When one Kr atom in HfSiO$_4$ in non-crystalline form (energetically preferred site in one glass model, centered 3.32 Å from the nearest atom of the unperturbed network, closest approach Kr–O at 3.38 Å, guest at rest) is calculated with r2SCAN+rVV10 (remark: a learned potential made the glass), the ω$_{harm}$ of the guest (highest mode, fixed host) is 60 1/cm, the 2nd highest harmonic frequency of the guest (host atoms fixed) is 50 1/cm and the 3rd highest harmonic normal-mode frequency of the gas species with the glass network fixed is 30 1/cm.
We ran r2SCAN+rVV10 on one Cl2 molecule in OSG network (SiCOH) of composition Si$_{32}$C$_{16}$O$_{48}$H$_{32}$ whose bridging units are 25% CH$_2$ (energetically preferred site in one glass model, centered 2.84 Å from the nearest atom of the unperturbed network, closest approach Cl–O at 2.66 Å, guest at rest) (remark: the glass is a bond-switching model; for the intact gas, which may also react with the glass) and found that its ω$_{harm}$ of the guest (highest mode, fixed host) is 520 1/cm, its 2nd highest harmonic frequency of the guest (host atoms fixed) is 110 1/cm, its 3rd highest harmonic normal-mode frequency of the gas species with the glass network fixed is 100 1/cm, its 4th highest guest harmonic frequency in the frozen-host approximation is 90 1/cm, its 5th highest guest harmonic frequency in the frozen-host approximation is 80 1/cm and its 6th highest guest harmonic frequency in the frozen-host approximation is 60 1/cm.
We ran r2SCAN+rVV10 on one Cl2 molecule in low-density amorphous SiO$_2$ (TS geometry at one supercell's bottleneck, ringed by 9 Si and 9 O atoms and centred 2.3 Å from the nearest atom of the empty host, with a closest Cl–O contact of 2.68 Å) (remark: the glass is a bond-switching model) and found that its ω$_{harm}$ of the guest (highest mode, fixed host) is 560 1/cm, its 2nd highest harmonic frequency of the guest (host atoms fixed) is 240 1/cm, its 3rd highest harmonic normal-mode frequency of the gas species with the glass network fixed is 120 1/cm, its 4th highest guest harmonic frequency in the frozen-host approximation is 90 1/cm and its 5th highest guest harmonic frequency in the frozen-host approximation is 90 1/cm.
When one H2 molecule in Si$_{22}$C$_{22}$O$_{33}$H$_{66}$ supercell representing low-k OSG (SiCOH) with one terminal methyl per Si (at rest in the lowest-energy site of one cell, centered 2.37 Å from the nearest atom of the pristine glass, shortest H–H contact 2.50 Å) is calculated with r2SCAN+rVV10 (remark: the glass is a bond-switching model), the ω$_{harm}$ of the guest (highest mode, fixed host) is 4370 1/cm, the 2nd highest harmonic frequency of the guest (host atoms fixed) is 270 1/cm, the 3rd highest harmonic normal-mode frequency of the gas species with the glass network fixed is 240 1/cm, the 4th highest guest harmonic frequency in the frozen-host approximation is 190 1/cm and the 5th highest guest harmonic frequency in the frozen-host approximation is 140 1/cm.
We ran r2SCAN+rVV10 on one Cl2 molecule in hydrogenated a-SiCN containing 39 atom % H (Si$_{36}$N$_{22}$C$_{28}$H$_{54}$ supercell) (energetically preferred site in one glass model, centered 2.85 Å from the nearest atom of the unperturbed network, closest approach Cl–H at 2.44 Å, guest at rest) (remark: the glass is a bond-switching model; for the intact gas, which may also react with the glass) and found that its ω$_{harm}$ of the guest (highest mode, fixed host) is 510 1/cm, its 2nd highest harmonic frequency of the guest (host atoms fixed) is 90 1/cm, its 3rd highest harmonic normal-mode frequency of the gas species with the glass network fixed is 80 1/cm, its 4th highest guest harmonic frequency in the frozen-host approximation is 60 1/cm, its 5th highest guest harmonic frequency in the frozen-host approximation is 50 1/cm and its 6th highest guest harmonic frequency in the frozen-host approximation is 40 1/cm.
When one He atom in a-SiN:H with 20 at.% H (Si$_{44}$N$_{62}$H$_{26}$ model) (activated complex at the bottleneck of one simulation box, ring composition Si9N9, nearest atom of the unperturbed glass 1.5 Å from the center, minimum guest–host separation r(He···H) = 1.73 Å) is calculated with r2SCAN+rVV10 (remark: the glass is a bond-switching model), the ω$_{harm}$ of the guest (highest mode, fixed host) is 590 1/cm and the 2nd highest harmonic frequency of the guest (host atoms fixed) is 300 1/cm.
We ran r2SCAN+rVV10 on one CO2 molecule in a-Si:H with 10 at.% H (H$_{12}$Si$_{108}$ model) (energetically preferred site in one glass model, centered 2.11 Å from the nearest atom of the unperturbed network, closest approach O–H at 2.26 Å, guest at rest) (remark: a learned potential made the glass; for the intact gas, which may also react with the glass) and found that its 7th highest guest harmonic frequency in the frozen-host approximation is 150 1/cm, its 8th highest guest harmonic frequency in the frozen-host approximation is 90 1/cm and its 9th highest guest harmonic frequency in the frozen-host approximation is 80 1/cm.
When one Kr atom in hydrogenated amorphous silicon carbide (SiC:H) with 42% H (modelled as Si40C44H60) (at one cell's lowest site, centred 2.23 Å from the nearest atom of the undisturbed glass, closest contact Kr to H 2.48 Å, at rest) is calculated with r2SCAN+rVV10 (remark: the glass is a bond-switching model), the ω$_{harm}$ of the guest (highest mode, fixed host) is 130 1/cm, the 2nd highest harmonic frequency of the guest (host atoms fixed) is 80 1/cm and the 3rd highest harmonic normal-mode frequency of the gas species with the glass network fixed is 70 1/cm.
When one NO molecule in non-crystalline SiOCN with 11 atom % H (represented by Si$_{40}$O$_{40}$N$_{18}$C$_{10}$H$_{14}$) (TS geometry at one supercell's bottleneck, centred 1.88 Å from the nearest atom of the empty host, with a closest N–H contact of 2.02 Å) is calculated with r2SCAN+rVV10 (remark: the glass is a bond-switching model; the search can miss sites where the gas takes an electron or reacts; the gas only turns or shifts at the saddle), the ω$_{harm}$ of the guest (highest mode, fixed host) is 1940 1/cm, the 2nd highest harmonic frequency of the guest (host atoms fixed) is 230 1/cm, the 3rd highest harmonic normal-mode frequency of the gas species with the glass network fixed is 210 1/cm, the 4th highest guest harmonic frequency in the frozen-host approximation is 150 1/cm and the 5th highest guest harmonic frequency in the frozen-host approximation is 110 1/cm.
When one Ne atom in phosphosilicate glass (PSG) with P:Si = 1:8 (Si$_{32}$P$_4$O$_{74}$ model) (transition-state structure in a ring of 10 Si, 1 P and 11 O atoms at the bottleneck of a single cell, with a closest contact of 2.41 Å (Ne–O), centered 2.21 Å from the nearest atom in the unperturbed amorphous network) is calculated with r2SCAN+rVV10 (remark: the glass is a bond-switching model), the ω$_{harm}$ of the guest (highest mode, fixed host) is 230 1/cm and the 2nd highest harmonic frequency of the guest (host atoms fixed) is 170 1/cm.
We ran r2SCAN+rVV10 on one H2 molecule in Al$_3$O$_3$N in non-crystalline form (energetically preferred site in one glass model, centered 2.11 Å from the nearest atom of the unperturbed network, closest approach H–Al at 2.10 Å, guest at rest) (remark: a learned potential made the glass; for the intact gas, which may also react with the glass) and found that its ω$_{harm}$ of the guest (highest mode, fixed host) is 4280 1/cm, its 2nd highest harmonic frequency of the guest (host atoms fixed) is 850 1/cm, its 3rd highest harmonic normal-mode frequency of the gas species with the glass network fixed is 720 1/cm, its 4th highest guest harmonic frequency in the frozen-host approximation is 640 1/cm, its 5th highest guest harmonic frequency in the frozen-host approximation is 410 1/cm and its 6th highest guest harmonic frequency in the frozen-host approximation is 320 1/cm.
When one CH4 molecule in porous OSG low-k dielectric (SiCOH) with Si:CH3 = 3:2 (represented by Si$_{27}$C$_{18}$O$_{45}$H$_{54}$) (at the transition state in the bottleneck of one cell, centered 2.66 Å from the nearest atom of the unperturbed glass, shortest contact H···H 2.25 Å) is calculated with r2SCAN+rVV10 (remark: the glass is a bond-switching model; one of the path's saddles is unconfirmed, so the barrier may be too low), the 7th highest guest harmonic frequency in the frozen-host approximation is 1320 1/cm, the 8th highest guest harmonic frequency in the frozen-host approximation is 1310 1/cm, the 9th highest guest harmonic frequency in the frozen-host approximation is 1310 1/cm, the 10th highest guest harmonic frequency in the frozen-host approximation is 160 1/cm and the 11th highest guest harmonic frequency in the frozen-host approximation is 120 1/cm.
We ran r2SCAN+rVV10 on one CO2 molecule in amorphous SiO2 with one OH group to six Si (modelled as Si36O75H6) (at one cell's lowest site, centred 3.02 Å from the nearest atom of the undisturbed glass, closest contact O to O 2.99 Å, at rest) (remark: the glass is a bond-switching model) and found that its ω$_{harm}$ of the guest (highest mode, fixed host) is 2410 1/cm, its 2nd highest harmonic frequency of the guest (host atoms fixed) is 1350 1/cm, its 3rd highest harmonic normal-mode frequency of the gas species with the glass network fixed is 640 1/cm, its 4th highest guest harmonic frequency in the frozen-host approximation is 630 1/cm, its 5th highest guest harmonic frequency in the frozen-host approximation is 110 1/cm and its 6th highest guest harmonic frequency in the frozen-host approximation is 100 1/cm.
When one Ne atom in HfO$_2$ in non-crystalline form (TS geometry at one supercell's bottleneck, ringed by 5 Hf and 5 O atoms and centred 0.82 Å from the nearest atom of the empty host, with a closest Ne–O contact of 2.18 Å) is calculated with r2SCAN+rVV10 (remark: a learned potential made the glass; bonds of the glass change), the ω$_{harm}$ of the guest (highest mode, fixed host) is 470 1/cm and the 2nd highest harmonic frequency of the guest (host atoms fixed) is 160 1/cm.
When one Ne atom in fluorinated silicate glass (SiOF) containing 7 at.% F (Si$_{36}$F$_8$O$_{68}$ cell) (energetically preferred site in one glass model, centered 2.93 Å from the nearest atom of the unperturbed network, closest approach Ne–O at 2.94 Å, guest at rest) is calculated with r2SCAN+rVV10 (remark: the glass is a bond-switching model), the ω$_{harm}$ of the guest (highest mode, fixed host) is 80 1/cm, the 2nd highest harmonic frequency of the guest (host atoms fixed) is 60 1/cm and the 3rd highest harmonic normal-mode frequency of the gas species with the glass network fixed is 60 1/cm.
We ran r2SCAN+rVV10 on one HCl molecule in a-SiOC (9 at.% C, H-free, Si$_{42}$C$_{10}$O$_{64}$ supercell) (energetically preferred site in one glass model, centered 2.96 Å from the nearest atom of the unperturbed network, closest approach H–O at 1.70 Å, guest at rest) (remark: the glass is a bond-switching model; for the intact gas, which may also react with the glass) and found that its ω$_{harm}$ of the guest (highest mode, fixed host) is 2450 1/cm, its 2nd highest harmonic frequency of the guest (host atoms fixed) is 630 1/cm, its 3rd highest harmonic normal-mode frequency of the gas species with the glass network fixed is 500 1/cm, its 4th highest guest harmonic frequency in the frozen-host approximation is 130 1/cm, its 5th highest guest harmonic frequency in the frozen-host approximation is 50 1/cm and its 6th highest guest harmonic frequency in the frozen-host approximation is 50 1/cm.
We ran r2SCAN+rVV10 on one HF molecule in non-crystalline SiBCN with 8 atom % H (represented by Si$_{28}$B$_{24}$N$_{54}$C$_8$H$_{10}$) (TS geometry at one supercell's bottleneck, centred 2.46 Å from the nearest atom of the empty host, with a closest H–C contact of 1.97 Å) (remark: the glass is a bond-switching model; for the intact gas, which may also react with the glass; the gas reacts beyond the saddle) and found that its ω$_{harm}$ of the guest (highest mode, fixed host) is 3330 1/cm, its 2nd highest harmonic frequency of the guest (host atoms fixed) is 720 1/cm, its 3rd highest harmonic normal-mode frequency of the gas species with the glass network fixed is 650 1/cm, its 4th highest guest harmonic frequency in the frozen-host approximation is 210 1/cm and its 5th highest guest harmonic frequency in the frozen-host approximation is 120 1/cm.
When one Kr atom in organosilicate glass (SiCOH) with one methyl group to three Si (modelled as Si30C10O55H30) (at one cell's bottleneck, in a ring of 12 Si and 12 O atoms, centred 1.58 Å from the nearest atom of the undisturbed glass, closest contact Kr to H 2.65 Å, at the transition state) is calculated with r2SCAN+rVV10 (remark: the glass is a bond-switching model), the ω$_{harm}$ of the guest (highest mode, fixed host) is 120 1/cm and the 2nd highest harmonic frequency of the guest (host atoms fixed) is 80 1/cm.
When one H2O molecule in Si$_4$O$_5$N$_2$ in non-crystalline form (transition-state structure in a ring of 6 Si, 1 N and 5 O atoms at the bottleneck of a single cell, with a closest contact of 1.88 Å (H–O), centered 1.91 Å from the nearest atom in the unperturbed amorphous network) is calculated with r2SCAN+rVV10 (remark: a learned potential made the glass; for the intact gas, which may also react with the glass), the 7th highest guest harmonic frequency in the frozen-host approximation is 340 1/cm and the 8th highest guest harmonic frequency in the frozen-host approximation is 290 1/cm.
We ran r2SCAN+rVV10 on one H2 molecule in Nb$_2$O$_5$ in non-crystalline form (energetically preferred site in one glass model, centered 2.79 Å from the nearest atom of the unperturbed network, closest approach H–O at 2.54 Å, guest at rest) (remark: a learned potential made the glass) and found that its ω$_{harm}$ of the guest (highest mode, fixed host) is 4340 1/cm, its 2nd highest harmonic frequency of the guest (host atoms fixed) is 410 1/cm, its 3rd highest harmonic normal-mode frequency of the gas species with the glass network fixed is 370 1/cm, its 4th highest guest harmonic frequency in the frozen-host approximation is 300 1/cm, its 5th highest guest harmonic frequency in the frozen-host approximation is 250 1/cm and its 6th highest guest harmonic frequency in the frozen-host approximation is 220 1/cm.
When one CO molecule in B- and P-doped silica glass with B:P:Si = 3:2:14 (simulated as Si$_{28}$B$_6$P$_4$O$_{75}$) (energetically preferred site in one glass model, centered 3.15 Å from the nearest atom of the unperturbed network, closest approach C–B at 2.90 Å, guest at rest) is calculated with r2SCAN+rVV10 (remark: the glass is a bond-switching model), the ω$_{harm}$ of the guest (highest mode, fixed host) is 2190 1/cm, the 2nd highest harmonic frequency of the guest (host atoms fixed) is 180 1/cm, the 3rd highest harmonic normal-mode frequency of the gas species with the glass network fixed is 110 1/cm, the 4th highest guest harmonic frequency in the frozen-host approximation is 100 1/cm, the 5th highest guest harmonic frequency in the frozen-host approximation is 50 1/cm and the 6th highest guest harmonic frequency in the frozen-host approximation is 30 1/cm.
We ran r2SCAN+rVV10 on one H2O molecule in x = 1.5 composition of a-SiOₓ modeled by Si$_{44}$O$_{66}$ (TS geometry at one supercell's bottleneck, ringed by 7 Si and 6 O atoms and centred 1.92 Å from the nearest atom of the empty host, with a closest H–O contact of 1.60 Å) (remark: the glass is a bond-switching model) and found that its ω$_{harm}$ of the guest (highest mode, fixed host) is 3610 1/cm, its 2nd highest harmonic frequency of the guest (host atoms fixed) is 3530 1/cm, its 3rd highest harmonic normal-mode frequency of the gas species with the glass network fixed is 1650 1/cm, its 4th highest guest harmonic frequency in the frozen-host approximation is 720 1/cm, its 5th highest guest harmonic frequency in the frozen-host approximation is 640 1/cm and its 6th highest guest harmonic frequency in the frozen-host approximation is 570 1/cm.